Rh_In in IGZO in R3m (ordered model, charge q = 0, n_def = 1×10²⁰ cm⁻³) was studied in PBEsol (partly with r2SCAN force constants) + T-matrix and Boltzmann transport (remark: the same calculation in r2SCAN missed its lab check; the real, disordered material conducts heat much less well), where its mean phonon-defect scattering rate (0.5 THz) equals 0.0059 ns⁻¹, its mean phonon-defect scattering rate (1 THz) equals 0.089 ns⁻¹, its mean phonon-defect scattering rate (1.5 THz) equals 0.49 ns⁻¹, its mean phonon-defect scattering rate (2 THz) equals 1.6 ns⁻¹, its mean phonon-defect scattering rate (3 THz) equals 19 ns⁻¹ and its mean phonon-defect scattering rate (4 THz) equals 36 ns⁻¹.